Computed values

1. LiZrPtTl (space group F-43m, no. 216): DFT-r2SCAN density 11.76 g/cm3, mean nearest-neighbour distance 2.837 Å, unit cell dimension a 6.551 Å, average Tl-site bond length (8 nearest neighbors) 2.837 Å
2. W3Cr5 (space group P4/mmm, no. 123): DFT-r2SCAN density 12.83 g/cm3, mean nearest-neighbour distance 2.555 Å, unit cell dimension a 2.975 Å, lattice parameter c 11.87 Å, average W-site bond length (8 nearest neighbors) 2.594 Å
3. SrPtSn (space group P4/nmm, no. 129): DFT-r2SCAN density 8.213 g/cm3, mean nearest-neighbour distance 2.913 Å, unit cell dimension a 4.746 Å, lattice parameter c 7.207 Å, average Pt-site bond length (4 nearest neighbors) 2.739 Å
4. Ge3As4 (space group I-43d, no. 220): DFT-r2SCAN density 5.303 g/cm3, mean nearest-neighbour distance 2.473 Å, unit cell dimension a 8.655 Å, average Ge-site bond length (8 nearest neighbors) 3.114 Å
5. H2Pb2Se2BrCl (space group Cm): r²SCAN+rVV10 density 5.758 g/cm3, mean nearest-neighbour distance 2.164 Å, unit cell dimension a 11.39 Å, unit-cell edge length b 4.314 Å, lattice parameter c 8.977 Å, angle between the a and c axes of the conventional cell 115.6 deg
6. VWGe2Si2 (space group C2/m): DFT-r2SCAN density 8.726 g/cm3, mean nearest-neighbour distance 2.597 Å, unit cell dimension a 8.614 Å, unit-cell edge length b 3.228 Å, lattice parameter c 6.447 Å, angle between the a and c axes of the conventional cell 112.2 deg
7. Ba2SrCaS4 (space group Cmmm): DFT-r2SCAN density 3.723 g/cm3, mean nearest-neighbour distance 3.062 Å, unit cell dimension a 8.750 Å, unit-cell edge length b 12.36 Å, lattice parameter c 4.376 Å, mean separation ⟨d⟩ between strontium and its 6 closest neighbors 3.145 Å
8. CaSrSeTe (space group R3m): DFT-HSE06 density 4.393 g/cm3, mean nearest-neighbour distance 3.105 Å, unit cell dimension a 4.464 Å, lattice parameter c 21.97 Å, average Ca-site bond length (6 nearest neighbors) 3.111 Å
9. BaAs (space group P-62m, no. 189): DFT-r2SCAN density 4.844 g/cm3, mean nearest-neighbour distance 2.928 Å, unit cell dimension a 8.749 Å, lattice parameter c 6.585 Å, mean radius of the first coordination shell around the arsenic site 2.529 Å
10. ordered YHf0.75Zr0.25As (space group C2/m, no. 12): DFT-r2SCAN density 8.086 g/cm3, mean nearest-neighbour distance 2.915 Å, unit cell dimension a 5.759 Å, unit-cell edge length b 15.88 Å, lattice parameter c 5.758 Å, angle between the a and c axes of the conventional cell 90.35 deg
11. Hf2OS (space group P63/mmc): DFT-r2SCAN density 11.84 g/cm3, mean nearest-neighbour distance 2.403 Å, unit cell dimension a 3.158 Å, lattice parameter c 13.15 Å, average O-site bond length (6 nearest neighbors) 2.347 Å
12. In5BiS2Se2Te5 (space group Cm, no. 8): r²SCAN+D3(BJ) density 6.080 g/cm3, mean nearest-neighbour distance 2.703 Å, unit cell dimension a 21.58 Å, unit-cell edge length b 4.132 Å, lattice parameter c 10.46 Å, angle between the a and c axes of the conventional cell 105.8 deg
13. ordered AgAlSe1.5Te0.5 (space group C2, no. 5): DFT-r2SCAN density 5.050 g/cm3, mean nearest-neighbour distance 2.494 Å, unit cell dimension a 12.64 Å, unit-cell edge length b 6.042 Å, lattice parameter c 6.164 Å, angle between the a and c axes of the conventional cell 117.7 deg
14. Ag3SbO4 (space group P-43n): DFT-r2SCAN density 6.861 g/cm3, mean nearest-neighbour distance 2.072 Å, unit cell dimension a 6.271 Å, mean separation ⟨d⟩ between antimony and its 4 closest neighbors 1.898 Å
15. Ba2PdO4 (space group Cmmm, no. 65): DFT-r2SCAN density 5.433 g/cm3, mean nearest-neighbour distance 2.236 Å, unit cell dimension a 7.994 Å, unit-cell edge length b 10.03 Å, lattice parameter c 3.392 Å, average Ba-site bond length (6 nearest neighbors) 2.645 Å
16. ZrTiZn (space group I4mm, no. 107): DFT-r2SCAN density 6.203 g/cm3, mean nearest-neighbour distance 2.803 Å, unit cell dimension a 3.165 Å, lattice parameter c 10.93 Å, average Zn-site bond length (13 nearest neighbors) 2.994 Å